First-principles data

| crystal | system | functional | remark | Zn 1s XPS binding energy shift (initial-state approximation) referenced to the mean of all Zn sites in the defect-free film [eV] | initial-state Zn 1s core-level shift (CLS) from the same atom's binding energy in the pristine structure [eV] |
|---|---|---|---|---|---|
| amorphous InGaZnO4 of low density (5.24 g/cm³) | Zn atom (bonded to 3 O; to 4 O without the defect; 2.34 Å from the defect) at an O vacancy holding one H (charge +1; as H on metal; the missing O was bonded to 1 In, 1 Ga and 1 Zn; nearest metals Ga at 1.5 Å, Zn at 2.4 Å, In at 3.3 Å, Zn at 3.4 Å and Zn at 3.4 Å) | r²SCAN | not checked against measurements; a learned potential made the glass; without the cell's charged background, about 0.2 eV higher per unit of positive charge; with the core hole its sign may differ | 0.65 | 0.94 |
| amorphous In-Ga-Zn oxide (In:Ga:Zn = 1:4:1) | Zn atom (neighbours O at 1.94, 1.95, 2.26 and 2.36 Å; H at 1.58 Å; nearest metal Ga at 2.92 Å; 1.58 Å from the defect) at interstitial H (charge -1; as H on metal; nearest metals Zn at 1.6 Å, Ga at 1.8 Å, Ga at 2.7 Å, Ga at 3.4 Å and Ga at 3.4 Å) | r²SCAN | not checked against measurements; a learned potential made the glass; usually not the lowest form at this charge; without the cell's charged background, about 0.2 eV higher per unit of positive charge; with the core hole its sign may differ | 0.29 | -0.34 |
| amorphous In-Ga-Zn oxide (In:Ga:Zn = 2:1:2) | Zn atom (bonded to 5 O; to 4 O without the defect; 3.49 Å from the defect) at an O vacancy (charge 0; the missing O was bonded to 1 In and 2 Ga; nearest metals Ga at 1.6 Å, Ga at 1.6 Å, In at 2.7 Å, Ga at 3.2 Å and Zn at 3.3 Å) | r²SCAN | not checked against measurements; a learned potential made the glass; with the core hole its sign may differ | 0.09 | -0.05 |
| amorphous In-Ga-Zn oxide (In:Ga:Zn = 5:1:6) | Zn atom (bonded to 4 O; 3.84 Å from the defect) at an O vacancy holding one H (charge +1; as H on metal; the missing O was bonded to 3 In; nearest metals In at 2.1 Å, In at 2.3 Å, In at 2.6 Å, In at 2.9 Å and In at 3.3 Å) | r²SCAN | not checked against measurements; a learned potential made the glass; without the cell's charged background, about 0.2 eV higher per unit of positive charge; with the core hole its sign may differ | 0.03 | 0.00 |
| amorphous indium-zinc oxide (1:3 In:Zn) | Zn atom (bonded to 4 O; 3.60 Å from the defect) at interstitial H (charge -1; as H on metal; nearest metals Zn at 1.7 Å, Zn at 1.7 Å, Zn at 2.6 Å, Zn at 2.6 Å and Zn at 2.7 Å) | r²SCAN | not checked against measurements; a learned potential made the glass; usually not the lowest form at this charge; without the cell's charged background, about 0.2 eV higher per unit of positive charge; with the core hole its sign may differ | 0.06 | -0.03 |
| amorphous oxide with a metal composition of In:Ga:Zn = 1:1:2 | Zn atom (bonded to 5 O; 3.41 Å from the defect) at an O vacancy (charge 0; the missing O was bonded to 2 In and 2 Zn; nearest metals Zn at 1.7 Å, In at 2.2 Å, In at 2.6 Å, Zn at 3.0 Å and Ga at 3.1 Å) | r²SCAN | not checked against measurements; a learned potential made the glass; with the core hole its sign may differ | 0.32 | -0.02 |
| amorphous In-Zn oxide (In:Zn = 1:2) | Zn atom (bonded to 4 O; 3.73 Å from the defect) at an O vacancy (charge 0; the missing O was bonded to 2 In and 2 Zn; nearest metals In at 1.5 Å, Zn at 1.9 Å, In at 2.6 Å, Zn at 3.0 Å and Zn at 3.0 Å) | r²SCAN | not checked against measurements; a learned potential made the glass; with the core hole its sign may differ | -0.24 | -0.04 |
| amorphous In-Zn oxide (In:Zn = 1:5) | Zn atom (bonded to 4 O; 3.39 Å from the defect) at interstitial H (charge -1; as a hydroxyl; nearest metals Zn at 2.3 Å, Zn at 2.3 Å, In at 2.5 Å, Zn at 2.6 Å and Zn at 2.6 Å) | r²SCAN | not checked against measurements; a learned potential made the glass; it may ionize in a larger cell; metals trap two of the electrons, and in HSE06 such forms are almost never as stable as charge +1; includes a lasting rearrangement of the glass; without the cell's charged background, about 0.2 eV higher per unit of positive charge; with the core hole its sign may differ | 0.30 | -0.02 |